DFT results

SevenNet-l3i5 (machine-learned potential) predicts that CaHe2TiF6 [Fm-3m] has an energy of formation of -2.91 eV per atom.
PET-MAD-S 1.6 (machine-learned potential) gives CSi2 [I41/amd] an energy of formation of 0.12 eV per atom.
DFT-PBEsol gives Ba3Sr [P4/mmm] an energy of formation of 0.00 eV per atom.
hybrid DFT (HSE06) gives Pb3Sn3Se2Te4 [C2/m] an energy of formation of -0.40 eV per atom.
AM05 predicts that InAlBAs3 [Cm] (remark: doubtful: it includes the strain energy of another functional's geometry) has an energy of formation of -0.06 eV per atom.
hybrid DFT (HSE06) gives Zr2Zn [P63/mmc] an energy of formation of -0.10 eV per atom.
DFT-PBEsol gives Zn5S2Te3 [R3m] an energy of formation of -0.50 eV per atom.
hybrid DFT (HSE06) gives FrCsRb2Pt2H4 [Amm2] an energy of formation of -0.33 eV per atom.
hybrid DFT (HSE06) predicts that YCo2SiSb [I4mm] (remark: doubtful) has an energy of formation of -0.59 eV per atom.
PET-MAD-S 1.6 (machine-learned potential) gives TaTiSi2 [Pmn21] an energy of formation of -0.66 eV per atom.
PET-OMAD-S (machine-learned potential) gives BePbSb2 [I-42d] an energy of formation of 0.14 eV per atom.
PET-OMat-S (machine-learned potential) gives Au3In2Sn [R32] an energy of formation of -0.13 eV per atom.
DFT-PBEsol gives SrCoO6I [P312] an energy of formation of -1.37 eV per atom.
MACE-MPA-0 (machine-learned potential) gives BaIrNiZn [R3m] an energy of formation of -0.19 eV per atom.
DFT (r2SCAN) predicts that Ba4Hg [I4/m] has an energy of formation of -0.25 eV per atom.
SevenNet-0 (machine-learned potential) gives Hf5Co3 [P4/mmm] an energy of formation of -0.32 eV per atom.
MACE-MPA-0 (machine-learned potential) predicts that La6N4TeS [C2/m] has an energy of formation of -1.52 eV per atom.
hybrid DFT (HSE06) gives V3Mo2 [R-3m] an energy of formation of -0.14 eV per atom.
vdW-DF3-opt2 gives CuAuCdGeS3Te [P1] (remark: doubtful: it includes the strain energy of another functional's geometry) an energy of formation of -0.28 eV per atom.
Measurements on TiB2 (P6/mmm) find a formation enthalpy of -71 kcal/mol (C32, hexagonal). hybrid DFT (HSE06) predicts that AlB2-type titanium diboride (remark: doubtful: it includes the strain energy of another functional's geometry) has an energy of formation of -1.16 eV per atom.
RPA@r2SCAN gives In2SSe2 [Cc] an energy of formation of -0.68 eV per atom.
rSCAN gives ScBrI2 [Cm] (remark: doubtful: it includes the strain energy of another functional's geometry) an energy of formation of -1.59 eV per atom.
mBEEF gives W3Pd [Pm-3n] an energy of formation of 0.18 eV per atom.
DFT-PBEsol gives In3AlP4 [R3m] an energy of formation of -0.28 eV per atom.
DFT (LDA) gives In3AlP3Sb [Cm] (remark: doubtful: it includes the strain energy of another functional's geometry) an energy of formation of -0.21 eV per atom.
PBEsol+D3(BJ) predicts that stannite Cu2CdGeSe4 [I-42m] (remark: doubtful: it includes the strain energy of another functional's geometry) has an energy of formation of -0.16 eV per atom.
r2SCAN+rVV10 gives Pb2ZnO2I2 [C2/m] an energy of formation of -1.25 eV per atom.
DFT (r2SCAN) predicts that InAl3P3Sb [P3m1] has an energy of formation of -0.47 eV per atom.
DFT (LDA) gives Hf2ZrS4Se2 [P3m1] (remark: doubtful: it includes the strain energy of another functional's geometry) an energy of formation of -1.57 eV per atom.
hybrid DFT (HSE06) predicts that MgCdGa4O8 [F-43m] (remark: doubtful: it includes the strain energy of another functional's geometry) has an energy of formation of -1.99 eV per atom.
hybrid DFT (HSE06) predicts that Zr3IrRhNiAl3 [P-6] has an energy of formation of -0.95 eV per atom.
SCAN+rVV10 gives Hf4Ga2CN [P-3m1] (remark: doubtful: it includes the strain energy of another functional's geometry) an energy of formation of -1.07 eV per atom.